DFT results

Task: estimate the PBEsol on HSE06 bands result for holes in ceria (CeO2) in Fm-3m.
Answer: drift mobility at 300 K 23 cm²/(V s), weighted mobility at 300 K 460 cm²/(V s), diffusion coefficient at 300 K 0.59 cm²/s, momentum relaxation time at 300 K 18 fs, acoustic branches share of resistance to nearest 5 percent 20 and conductivity mass at 300 K 1.4 m_e

Task: estimate the PBEsol on HSE06 bands + spin-orbit coupling result for electrons in 1T-HfSe2 in P-3m1 (remark: The power factor isn't converged with the carriers' mesh of wavevectors).
Answer: drift mobility at 300 K 43 cm²/(V s), weighted mobility at 300 K 94 cm²/(V s), diffusion coefficient at 300 K 1.1 cm²/s, momentum relaxation time at 300 K 13 fs, acoustic branches share of resistance to nearest 5 percent 5 and conductivity mass at 300 K 0.51 m_e

Q: What does PBEsol on HSE06 bands + spin-orbit coupling give for conduction electrons in LiNbO3-type lithium tantalate?
A: The drift mobility at 300 K (a) is 7.7 cm²/(V s) and the drift mobility at 300 K (c) is 18 cm²/(V s).

Task: estimate the PBEsol on HSE06 bands result for p-type conduction in MgB4 (magnesium tetraboride) in Pnma, No. 62 (remark: Along at least one direction, the mobility isn't converged).
Answer: drift mobility at 300 K 320 cm²/(V s), weighted mobility at 300 K 72 cm²/(V s), diffusion coefficient at 300 K 8.3 cm²/s, momentum relaxation time at 300 K 51 fs, conductivity mass at 300 K 0.28 m_e and density of states mass of all valleys at 300 K 0.37 m_e

Task: estimate the PBEsol on HSE06 bands result for conduction electrons in cubic tin dioxide in Pa-3, No. 205.
Answer: drift mobility at 300 K 300 cm²/(V s), weighted mobility at 300 K 25 cm²/(V s), diffusion coefficient at 300 K 7.8 cm²/s, momentum relaxation time at 300 K 34 fs, acoustic branches share of resistance to nearest 5 percent 0.00 and conductivity mass at 300 K 0.20 m_e

Q: What does PBEsol on HSE06 bands give for conduction electrons in ilmenite-type calcium stannate?
A: The drift mobility at 300 K is 150 cm²/(V s), the weighted mobility at 300 K is 35 cm²/(V s), the diffusion coefficient at 300 K is 3.9 cm²/s, the momentum relaxation time at 300 K is 33 fs, the acoustic branches share of resistance to nearest 5 percent is 0.00 and the conductivity mass at 300 K is 0.39 m_e.

Q: What does PBEsol on HSE06 bands give for p-type conduction in corundum-type gallium(III) oxide (remark: The power factor isn't converged with the carriers' mesh of wavevectors)?
A: The drift mobility at 300 K (a) is 14 cm²/(V s) and the drift mobility at 300 K (c) is 13 cm²/(V s).

Q: What does PBEsol on HSE06 bands give for p-type conduction in monoclinic zirconium dioxide in P21/c, No. 14?
A: The drift mobility at 300 K is 5.9 cm²/(V s), the weighted mobility at 300 K is 40 cm²/(V s), the diffusion coefficient at 300 K is 0.15 cm²/s, the momentum relaxation time at 300 K is 8.3 fs, the acoustic branches share of resistance to nearest 5 percent is 10 and the conductivity mass at 300 K is 2.5 m_e.

Q: What does PBEsol on HSE06 bands give for electrons in wurtzite CdS in P63mc?
A: The drift mobility at 300 K (a) is 420 cm²/(V s) and the drift mobility at 300 K (c) is 420 cm²/(V s).

Task: estimate the PBEsol on HSE06 bands + spin-orbit coupling result for p-type conduction in Mg2Si (magnesium silicide) in Fm-3m, No. 225 (remark: The mobility isn't shown to be converged with the carriers' mesh of wavevectors; The power factor isn't converged with the carriers' mesh of wavevectors).
Answer: drift mobility at 300 K 190 cm²/(V s), weighted mobility at 300 K 320 cm²/(V s), diffusion coefficient at 300 K 4.9 cm²/s, momentum relaxation time at 300 K 45 fs, conductivity mass at 300 K 0.41 m_e and density of states mass of all valleys at 300 K 1.4 m_e

Q: What does PBEsol on HSE06 bands give for p-type conduction in ordered Hf0.5Zr0.5O2 in P-1, No. 2?
A: The drift mobility at 300 K is 5.2 cm²/(V s), the weighted mobility at 300 K is 35 cm²/(V s), the diffusion coefficient at 300 K is 0.13 cm²/s, the momentum relaxation time at 300 K is 7.3 fs, the acoustic branches share of resistance to nearest 5 percent is 15 and the conductivity mass at 300 K is 2.5 m_e.

Q: What does PBEsol on HSE06 bands give for p-type conduction in 2H-molybdenum disulphide in P63/mmc, No. 194?
A: The drift mobility at 300 K is 420 cm²/(V s), the weighted mobility at 300 K is 250 cm²/(V s), the diffusion coefficient at 300 K is 11 cm²/s, the momentum relaxation time at 300 K is 170 fs, the acoustic branches share of resistance to nearest 5 percent is 60 and the conductivity mass at 300 K is 0.72 m_e.

Q: What does PBEsol on HSE06 bands + spin-orbit coupling give for p-type conduction in ordered In0.25Al0.75As in P-43m, No. 215?
A: The drift mobility at 300 K is 160 cm²/(V s), the weighted mobility at 300 K is 160 cm²/(V s), the diffusion coefficient at 300 K is 4.1 cm²/s, the momentum relaxation time at 300 K is 56 fs, the acoustic branches share of resistance to nearest 5 percent is 20 and the conductivity mass at 300 K is 0.62 m_e.

Task: estimate the PBEsol on HSE06 bands + spin-orbit coupling result for holes in 2H-WSe2 in P63/mmc.
Answer: drift mobility at 300 K (a) 470 cm²/(V s) and drift mobility at 300 K (c) 210 cm²/(V s)

Q: What does PBEsol on HSE06 bands give for p-type conduction in 2H-molybdenum diselenide?
A: The drift mobility at 300 K (a) is 260 cm²/(V s) and the drift mobility at 300 K (c) is 130 cm²/(V s).

Task: estimate the PBEsol on HSE06 bands + spin-orbit coupling result for conduction electrons in hexagonal gallium telluride.
Answer: drift mobility at 300 K 300 cm²/(V s), weighted mobility at 300 K 140 cm²/(V s), diffusion coefficient at 300 K 7.8 cm²/s, momentum relaxation time at 300 K 47 fs, acoustic branches share of resistance to nearest 5 percent 20 and conductivity mass at 300 K 0.28 m_e

Task: estimate the PBEsol on HSE06 bands + spin-orbit coupling result for holes in MgZnO2 in Pmc21.
Answer: drift mobility at 300 K 5.2 cm²/(V s), weighted mobility at 300 K 82 cm²/(V s), diffusion coefficient at 300 K 0.13 cm²/s, momentum relaxation time at 300 K 9.0 fs, acoustic branches share of resistance to nearest 5 percent 25 and conductivity mass at 300 K 3.0 m_e

Task: estimate the PBEsol on HSE06 bands + spin-orbit coupling result for holes in chalcopyrite CuGaS2 in I-42d.
Answer: drift mobility at 300 K (a) 79 cm²/(V s) and drift mobility at 300 K (c) 130 cm²/(V s)

Q: What does PBEsol on HSE06 bands + spin-orbit coupling give for conduction electrons in ordered Ga0.875Al0.125P in F-43m, No. 216?
A: The drift mobility at 300 K is 300 cm²/(V s), the weighted mobility at 300 K is 490 cm²/(V s), the diffusion coefficient at 300 K is 7.8 cm²/s, the momentum relaxation time at 300 K is 66 fs, the acoustic branches share of resistance to nearest 5 percent is 20 and the conductivity mass at 300 K is 0.39 m_e.

Q: What does PBEsol on HSE06 bands + spin-orbit coupling give for holes in GaAl3As4 in P-43m?
A: The drift mobility at 300 K is 230 cm²/(V s), the weighted mobility at 300 K is 180 cm²/(V s), the diffusion coefficient at 300 K is 5.9 cm²/s, the momentum relaxation time at 300 K is 71 fs, the acoustic branches share of resistance to nearest 5 percent is 25 and the conductivity mass at 300 K is 0.54 m_e.

Q: What does PBEsol on HSE06 bands give for electrons in zinc-blende MgSe in F-43m?
A: The drift mobility at 300 K is 330 cm²/(V s), the weighted mobility at 300 K is 31 cm²/(V s), the diffusion coefficient at 300 K is 8.5 cm²/s, the momentum relaxation time at 300 K is 40 fs, the acoustic branches share of resistance to nearest 5 percent is 10 and the conductivity mass at 300 K is 0.22 m_e.

Task: estimate the PBEsol on HSE06 bands result for conduction electrons in wurtzite boron phosphide.
Answer: drift mobility at 300 K 3700 cm²/(V s), weighted mobility at 300 K 1500 cm²/(V s), diffusion coefficient at 300 K 96 cm²/s, momentum relaxation time at 300 K 690 fs, acoustic branches share of resistance to nearest 5 percent 60 and conductivity mass at 300 K 0.33 m_e

Q: What does PBEsol on HSE06 bands + spin-orbit coupling give for conduction electrons in wurtzite cadmium telluride in P63mc, No. 186?
A: The drift mobility at 300 K (a) is 1500 cm²/(V s) and the drift mobility at 300 K (c) is 1500 cm²/(V s).

Task: estimate the PBEsol on HSE06 bands + spin-orbit coupling result for p-type conduction in CdAs2 (cadmium diarsenide) in I4122, No. 98 (remark: Along at least one direction, the mobility isn't converged; The power factor isn't converged with the carriers' mesh of wavevectors).
Answer: drift mobility at 300 K (a) 150 cm²/(V s) and drift mobility at 300 K (c) 140 cm²/(V s)